Computed values

compound & space group & system & method & remark & result \\
\hline
tetragonal Sr$_{4}$As$_{2}$O & No. 139 & - & PBEsol & - & cell volume per atom 27 Å3/atom \\
tetragonal Sn$_{2}$RhBaSb & No. 107 & - & r2SCAN & - & phonon-limited resistivity at 300 K along the most conductive direction (r2SCAN) 30.28 μΩ·cm; ratio of the largest to the smallest principal resistivity calculated with r2SCAN 1.03; phonon-limited resistivity at 77 K from the Ziman formula (r2SCAN) 5.97 μΩ·cm; temperature coefficient of the phonon-limited resistivity at 300 K in r2SCAN 0.349 % per K; Drude relaxation time at 300 K (r2SCAN) 14.2 fs; unscreened plasma frequency ω$_{p}$ from the r²SCAN functional 3.33 eV \\
LuWC2 & R-3m & - & r2SCAN & - & cell volume per atom 12 Å3/atom \\
monoclinic Ta$_{2}$SrCs$_{2}$O$_{7}$ & No. 15 & - & r2SCAN, of the electrons alone, at long wavelengths & - & index of refraction 1.694; linear birefringence 0.016 \\
michenerite (PdBiTe) & - & - & r2SCAN+rVV10 & - & E$_{f}$ -0.4 eV per atom \\
LiCd2BrCl4 & Cm & - & r2SCAN+D4 & - & magnetic moment 0.0 μB per atom \\
cubic Zn$_{6}$CuNb & No. 225 & - & r2SCAN & - & cell volume per atom 15 Å3/atom \\
rhombohedral mercuric bromide & No. 166 & - & r2SCAN+D4 & - & smallest energy separation to the next band among states near the valence band maximum 0.00 eV; effective hole mass m$_{h}$* along the direction of smallest mass 1.12 m₀; largest principal effective mass of holes 1.87 m₀; splitting between the top two valence bands at the VBM 0.00 eV; average in-plane m$_{e}$* 0.30 m₀ \\
trigonal In$_{3}$Pt$_{4}$Pd$_{2}$Y$_{3}$ & No. 164 & wavelength: 633, thickness: 10 & PBEsol & - & minimum principal-axis plasma energy ħω_p,min 4.77 eV; second-highest principal plasma energy divided by the highest 1; R(633 nm) 72 %; plasmonic quality factor −ε$_{1}$/ε$_{2}$ at 633 nm 1.53; L* colour parameter 77; CIELAB red–green component 15 \\
tetragonal AgKSe & No. 129 & - & HSE06 & - & calculated band gap E$_{g}$ 1.4 eV \\
tetragonal PbTl$_{2}$Ca & No. 123 & - & r2SCAN & - & cell volume per atom 29 Å3/atom \\
monoclinic MgTiO$_{4}$H$_{2}$ & No. 6 & - & a switching path (energies and Berry phases in r2SCAN) & - & ideal polarisation reversal field 32.8 MV/cm \\
BeGa2Te4 & I-4 & - & r2SCAN+rVV10 & - & E$_{f}$ -0.4 eV per atom \\
TaO2(CNO) & C2/m & - & r2SCAN+rVV10 & without LO-TO splitting & highest Γ-point phonon frequency 2292 cm⁻¹ \\
monoclinic CdLiAsS$_{3}$ & No. 9 & - & r2SCAN & - & cell volume per atom 22 Å3/atom \\
CrB-type GaLu & - & - & r2SCAN & - & cell volume per atom 22 Å3/atom \\